{"compound": "NaSrSb", "space_group": "F-43m", "method": "PET-MAD-S 1.6 (machine-learned potential)", "K0 [GPa]": 26}
{"compound": "antiperovskite Sc₃InC", "space_group": "Pm3̄m, #221", "method": "PET-OMAD-S (machine-learned potential)", "K0 [GPa]": 99}